Calculated properties

## Bi2GeO5 (Cmc21), (110) surface, ending in Bi over O and O
r2SCAN results
E$_{surf}$: 0.74 J/m²

## 2H-WS$_{2}$ (P6$_{3}$/mmc), Cl incorporated on the S sublattice
HSE06 results
remark: at or just beyond a band edge in HSE06
(-/0) charge transition level above the VBM: 1.56 eV
(-/0) charge transition level below the CBM: -0.05 eV

## Ba$_{2}$P$_{2}$S$_{6}$ (P2$_{1}$/c), Ba vacancy
r2SCAN+rVV10 with HSE06 band edges results
no. of unpaired electrons for defect charge +2: 0.00
no. of unpaired electrons for defect charge +1: 1
no. of unpaired electrons for defect charge -2: 0.00

## Zr4CuSi4 (C2/m), (010) surface, ending in Zr4CuSi4 over Zr4CuSi4
r2SCAN results
E$_{surf}$: 2.42 J/m²

## MgZrZnGa (Pmmm), (001) surface, ending in ZrGa over MgZn
r2SCAN results
vacuum work function: 3.84 eV

## BaPdTe (I4$_{1}$md), H interstitial defect
DD-RSH-CAM results
remark: further charges may be stable
(-/+) charge transition level above the VBM: 0.04 eV
(-/+) charge transition level below the CBM: 1.09 eV

## ordered Hf$_{0.5}$Ti$_{0.5}$O$_{2}$ (P$\bar{1}$), neutral Hf vacancy, under hafnium-rich conditions
r2SCAN results
ΔE$_{f}$ without atomic relaxation: 19.04 eV
ΔM$_{net}$: 2 Bohr magnetons

## NiPS3 (C2/m), (11-2) surface, ending in S over S, Ni, P and S, from the bulk band edges
r2SCAN+rVV10 results
E$_{vac}$ − E$_{CBM}$: 4.67 eV

## Th$_{3}$In$_{5}$ (Cmcm), (001) surface plane, terminated by ThIn$_{3}$ over In
r2SCAN results
vacuum work function: 3.82 eV

## MgCdTe2 (P3m1), Ni on Mg's site
r2SCAN+rVV10 with HSE06 band edges results
emission FWHM at room temperature for hole capture in charge state -1: 0.23 eV

## Cu2MgSiTe3S (Cm), N at the Te position, site 4b, x/a = 0.13, y/b = 0.24, z/c = 0.74
r2SCAN+rVV10 with HSE06 band edges results
remark: further charges may be stable
(-/0) charge transition level above the VBM: 0.21 eV
(-/0) charge transition level below the CBM: 1.51 eV

## alpha-Al2O3 (R-3c), Mg on Al's site next to Si on Al's site
HSE06 results
E$_{bind}$ (isolated defects minus complex) for (Mg$_\text{Al}$-Si$_\text{Al}$)$^{•}$ from Mg$_\text{Al}^{×}$ + Si$_\text{Al}^{•}$: 0.22 eV
E$_{bind}$ (isolated defects minus complex) for (Mg$_\text{Al}$-Si$_\text{Al}$)$^{×}$ from Mg$_\text{Al}$′ + Si$_\text{Al}^{•}$: 0.55 eV
E$_{bind}$ (isolated defects minus complex) for (Mg$_\text{Al}$-Si$_\text{Al}$)′′ from Mg$_\text{Al}$′ + Si$_\text{Al}$′: -0.07 eV

## SrBiS2F (P4/nmm), S vacancy, site 2c at 0.25 0.25 0.81
HSE06 results
remark: further charges may be stable; By its imaginary polar vibration the perfect crystal would distort at 0 K, and these numbers are for the undistorted form
(+/2+) charge transition level above the VBM: 1.22 eV
(+/2+) charge transition level below the CBM: 0.00 eV
(0/+) charge transition level above the VBM: 1.22 eV
(0/+) charge transition level below the CBM: 0.00 eV

## Sc2SbSe (Pmmn)
r2SCAN results
closest Sc–Se contact distance: 2.79 angstrom
closest Sc–Sb contact distance: 2.90 angstrom

## KIrF$_{6}$ (R$\bar{3}$), (11$\bar{2}$0) surface plane, terminated by F over F, F and KIr, from the bulk band edges
r2SCAN results
E$_{vac}$ − E$_{CBM}$: 7.01 eV

## 9R Cu, (0001) surface plane, terminated by Cu over Cu
r2SCAN results
outward relaxation of surface Cu atoms relative to the slab center: -0.01 angstrom

## polydymite (Ni$_{3}$S$_{4}$), (111) surface plane, terminated by Ni over 3 S
r2SCAN results
vacuum work function: 5.92 eV

## RhSbP (P2$_{1}$/c), Si incorporated on the P sublattice, growth conditions giving the lowest defect formation energy
r2SCAN with HSE06 band edges results
midgap formation energy: 0.72 eV

## BeAs$_{2}$ (C2/c), As vacancy, 4e Wyckoff site, (x, y, z) = (0, 0.07, 0.25)
HSE06 results
remark: further charges may be stable
(0/+) charge transition level above the VBM: 0.40 eV
(0/+) charge transition level below the CBM: 0.61 eV

## Bi$_{2}$InS$_{4}$ (Pbam), (110) surface plane, terminated by Bi over S
r2SCAN results
mean in-plane tensile surface stress: 0.2 N/m

## Pb2(SO4)F2 (C2/c), F vacancy
HSE06 results
remark: further charges may be stable
(-/+) charge transition level above the VBM: 3.39 eV
(-/+) charge transition level below the CBM: 1.66 eV

## BaSc$_{4}$Si$_{5}$O$_{17}$ (P2$_{1}$/m), (100) surface plane, terminated by 2 O over Sc$_{2}$O$_{7}$
r2SCAN results
E$_{surf}$: 1.07 J/m²

## m-ZrO$_{2}$, Ge incorporated on the Zr sublattice paired with Ga incorporated on the Zr sublattice
HSE06 results
E$_{bind}$ (isolated defects minus complex) for (Ga$_\text{Zr}$-Ge$_\text{Zr}$)$^{×}$ from Ga$_\text{Zr}^{×}$ + Ge$_\text{Zr}^{×}$: 0.43 eV
E$_{bind}$ (isolated defects minus complex) for (Ga$_\text{Zr}$-Ge$_\text{Zr}$)′ from Ga$_\text{Zr}$′ + Ge$_\text{Zr}^{×}$: 0.34 eV
E$_{bind}$ (isolated defects minus complex) for (Ga$_\text{Zr}$-Ge$_\text{Zr}$)′′′ from Ga$_\text{Zr}$′ + Ge$_\text{Zr}$′′: -0.01 eV

## ordered BaZr$_{0.75}$Ti$_{0.25}$O$_{3}$ (P4/mmm), (101) surface plane, terminated by half a layer of BaO over ZrO$_{2}$, BaO and ZrO$_{2}$, from the bulk band edges
HSE06 results
E$_{vac}$ − E$_{CBM}$: 1.96 eV

## NiMnSe$_{2}$ (P$\bar{3}$m1), (10$\bar{1}$2) surface plane, terminated by Se over NiMn
r2SCAN results
outward relaxation of surface Se atoms relative to the slab center: -0.04 angstrom

## Bi$_{2}$Ge$_{2}$O$_{7}$ (C2/m), (010) surface plane, terminated by Bi over 2 O
r2SCAN results
E$_{surf}$: 0.46 J/m²

## ordered Cd$_{0.5}$Zn$_{0.5}$S (P$\bar{4}$m2), Li incorporated on the Zn sublattice
DD-RSH-CAM results
remark: further charges may be stable
(-/+) charge transition level above the VBM: 0.52 eV
(-/+) charge transition level below the CBM: 2.63 eV

## Rb$_{2}$Hg$_{3}$S$_{4}$ (Ibam), Ba incorporated on the Rb sublattice, growth conditions giving the lowest defect formation energy
r2SCAN+rVV10 with HSE06 band edges results
midgap formation energy: 0.42 eV

## Mg3ZnO4 (Cmmm), (010) surface, ending in MgZnO2 over Mg2O2 and, on the other side, ending in Mg2O2 over MgZnO2
r2SCAN results
avg. surface energy γ$_{s}$: 1.02 J/m²
occupied surface-state level above the bulk VBM: 0.25 eV
bulk CBM minus lowest unoccupied surface-state energy: 0.67 eV
mean direction-averaged surface stress (tensile positive): 3.7 N/m

## LiSr$_{3}$RuO$_{6}$ (R$\bar{3}$c), (11$\bar{2}$0) surface plane, terminated by 2 Sr over 2 O, from the bulk band edges
HSE06 results
E$_{vac}$ − E$_{CBM}$: 1.21 eV

## In$_{2}$S$_{5}$ (C2/c)
r2SCAN+rVV10 results
energy per unit area required to peel a layer from the bulk: 24.3 meV/Å²
exfoliation energy: 34 meV per atom
E$_{exf}$ (unrelaxed layer): 29.8 meV/Å²
monolayer E$_{vac}$ − E$_{VBM}$: 5.56 eV
electron affinity of the monolayer: 3.96 eV

## beta-Si$_{3}$N$_{4}$ (P6$_{3}$/m), Si vacancy paired with C incorporated on the Si sublattice
PBE0 results
remark: some electrons of C_Si–v_Si(-6) may be the host's own; C_Si–v_Si(-6) may not be converged; C_Si–v_Si can rearrange into a lower defect; v_Si(-4) may not be converged; v_Si can rearrange into a lower defect
E$_{bind}$ (isolated defects minus complex) for (C$_\text{Si}$-V$_\text{Si}$)′′′′′′ from C$_\text{Si}$′′ + V$_\text{Si}$′′′′: -1.19 eV